First-principles data

Formula  Case  Theory  Remark  Lower-bound log₁₀ uptake-rate ratio, TiSi2(001)/SiOCH, at 250 °C  Lower-bound log₁₀ uptake-rate ratio, TiSi2(001)/SiOCH, at 350 °C  Upper bound of the log10 uptake-rate ratio of TiSi2(001) to SiOCH at 250 °C  Upper bound of the log10 uptake-rate ratio of TiSi2(001) to SiOCH at 350 °C
bare C54-TiSi2(001) versus methylated amorphous SiO2 (a model of SiOCH), with 2.8 Si-CH3 and 1.4 OH per nm²  initial uptake of tricarbonyl(trimethylenemethane)ruthenium after the inhibitor bis(dimethylamino)dimethylsilane (100 Pa; a layer with a one-molecule gap in each cell wherever it stays, which leaves SiOCH with none), precursor at 10 Pa  transition-state theory on rev-vdW-DF2//r2SCAN+rVV10 (no better than guessing on published processes)  this method missed its lab check on sticking probabilities; first steps on ideal surfaces, not a film's selectivity; one patch of a glass that a learned potential made; the limits are for a further step that takes 1 s or no time; the slab has a lower form; the slab may have a lower form; this approach missed its lab check on selectivity; uptake on SiOCH may be too low; uptake on TiSi2(001) may be too high  9.9  9.0  12.3  13.1